First-principles data

When TlBa2BiO6 (P21/c) is calculated with r2SCAN meta-GGA, the heat of formation is -1.86 eV atom⁻¹.
We ran r²SCAN+rVV10 on Y2CTe (R-3m) and found that its average volume per atom is 22.2 A^3/atom.